formula  space group  case  functional  remark  result  expt.
BeCu2SnTe4  I-4  -  rSCAN  doubtful: it includes the strain energy of another functional's geometry  ΔHf -0.2 eV/atom  -
La3YPSbBi2  Pm  -  PET-MAD-S 1.6 (machine-learned potential)  -  mean atomic volume 33 A^3/atom  -
TiSnPtS6  P3m1  -  DFT (LDA)  doubtful: the gap is so narrow that the bands may be inverted  hole effective mass (harmonic mean over directions) 1.428 m₀  -
MgWS4  P2/c  -4.5% biaxial strain in the (100) plane  DFT (r2SCAN)  -  strain energy Es 32.29 meV atom⁻¹; mean in-plane normal stress in the tension-positive convention -5.673 GPa  -
Y2N  P-3m1  -  DFT (r2SCAN)  -  ΔHf -1.2 eV/atom  -
CdZnGeO4  Imma  -  DFT-PBEsol  -  G_VRH 60.57 GPa; Young's modulus (Voigt–Reuss–Hill average) 159.6 GPa; Poisson's ratio from the Hill-averaged bulk and shear moduli 0.318; longitudinal wave velocity of the polycrystalline aggregate 5.940 km/s; aggregate shear-wave velocity VS 3.071 km/s  -
Mn3Ru  Pm-3m  -  LAK  doubtful: a missing or small moment may come from starting with too little spin, or none  mean atomic volume 12 A^3/atom  -
Pb3ZnTe4  C2/m  -  PET-OMAD-S (machine-learned potential)  -  mean atomic volume 30 A^3/atom  -
MgLiVO4  Cmcm  -  RPA@r²SCAN  -  ΔHf -2.6 eV/atom  -
MgAs2O6  C2/m  -  MACE-MPA-0 (machine-learned potential)  -  compression modulus 51 GPa  -
LaLi5F8  I-4m2  -  DFT-PBEsol  -  theoretical electronic band gap 7.0 eV  -
ordered Si0.5Ge0.5  P6_3mc  -  hybrid DFT (HSE06)  -  ρ_calc 3.913 g cm⁻³; mean NN distance 2.402 Å; unit-cell parameter a 3.921 Å; lattice parameter c 25.67 Å; average Ge-site bond length (4 nearest neighbors) 2.403 Å  -
ZrNbO4F  P2221  -  DFT-PBEsol  -  average high-frequency dielectric constant 4.678; orientationally averaged refractive index in the long-wavelength limit 2.163  -
Pd3SnSe5  R3  -  DFT-PBEsol  doubtful  lattice parameter c 14.23 Å  -
ScInO  R-3m  -  DFT-PBEsol  -  ΔHf -2.1 eV/atom  -
Mg3Se2Te  Imm2  -  DFT (r2SCAN)  -  lowest q = 0 optical phonon frequency ν_opt (minus sign if imaginary) 62.91 cm-1; average high-frequency dielectric constant 4.537; orientationally averaged refractive index in the long-wavelength limit 2.130  -
CaMgSbH  P4/nmm  -  hybrid DFT (HSE06)  -  theoretical min. direct gap 1.630 eV  -
powellite (CaMoO4)  -  -1% uniaxial strain along [001]  DFT (r2SCAN)  -  mean strain normal to the load axis 0.234 %  -
B2 ZnMn  -  -  DFT-PBEsol  -  theoretical electronic band gap 0.0 eV  -
TiPdZnAl  F-43m  -  DFT-PBEsol  -  lowest q = 0 optical phonon frequency ν_opt (minus sign if imaginary) 121.5 cm-1  -
ordered MnIn0.5Al0.5  P4/mmm  on the lattice of Mn2InGa  DFT-PBEsol  -  mean NN distance 2.634 Å; average Al-site bond length (12 nearest neighbors) 2.654 Å  -
La2PdAgGe2  P-6m2  -  HISS  -  theoretical electronic band gap 0.0 eV  -
CrCu4In  F-43m  -  PET-OMat-S (machine-learned potential)  -  mean atomic volume 14 A^3/atom  -
TlMgCuS2  P2/c  at 1.5 GPa  DFT (r2SCAN)  -  lattice constant b 5.588 Å; lattice parameter c 6.052 Å; ρ_calc 5.352 g cm⁻³; mean NN distance 2.435 Å; average Tl-site bond length (6 nearest neighbors) 3.383 Å  -
Lu3Ni2Au  P4/mmm  -  HISS  without LO-TO splitting  top zone-centre optical mode 142 cm-1  -
PbCrF6  R-3  -  vdW-DF-C09  doubtful: it includes the strain energy of another functional's geometry  ΔHf -2.5 eV/atom  -
Mg4AgPt3Sb4  P-43m  -  LAK  -  mean atomic volume 22 A^3/atom  -
Cd2Sn2NAs3  C2  -  DFT (r2SCAN)  -  lowest q = 0 optical phonon frequency ν_opt (minus sign if imaginary) 50.70 cm-1  -
IrNi  Pmmn  on the lattice of IrRh  DFT (r2SCAN)  -  mean density of states in a window of roughly ±0.2 eV centred on EF 1.441 states/eV per atom; average electron speed at the Fermi level 2.496 10⁵ m/s; intraband plasma frequency ωp (isotropic average) 4.944 eV; orientationally averaged ρλ figure of merit 6.992 10⁻¹⁶ Ω m²  -
AgC2N3  Pnma  -1% uniaxial strain along [001]  B1WC  -  theoretical min. direct gap 5.075 eV  -
InGaSe2Te  Cm  -  r²SCAN+D3(BJ)  -  min. Ga–1NN distance 2.328 Å; longest Ga bond length in the first coordination shell 2.644 Å  -
MoO3-II  P2_1/m  +1.5% biaxial strain in the (001) plane  HISS  -  theoretical electronic band gap 4.2 eV  unstrained MoO3 (Pnma): band gap 2.9 eV (direct)